Within r²SCAN+rVV10 with HSE06 band edges, R-3m Sb2Te3(0001) on I4/mmm Rb2HgO2(110) is found to have a VBM of Sb2Te3 relative to Rb2HgO2 of 0.764 eV and a CBM of Sb2Te3 relative to Rb2HgO2 of -2.42 eV. a film of RbDyS2(0001) on hexagonal MoTe2(0001) was studied in r²SCAN+rVV10, where its interfacial work of separation equals 0.218 J m⁻², its shortest interatomic distance across the interface equals 3.66 angstrom and its interface dipole Δ equals -2.17 eV. P-4m2 AlInP2(112) [zincblende (110)] on I-4 BAsO4(100) was studied in r²SCAN+rVV10, where its interfacial work of separation equals 0.656 J m⁻², its shortest interatomic distance across the interface equals 1.60 angstrom and its interface dipole Δ equals -0.923 eV. C2/c PrNbO4(22-1) on Fd-3m Si(111) was studied in r²SCAN+rVV10 with HSE06 band edges (remark: 4f levels left out), where its VBM of PrNbO4 relative to Si equals -4.03 eV and its CBM of PrNbO4 relative to Si equals 0.0905 eV.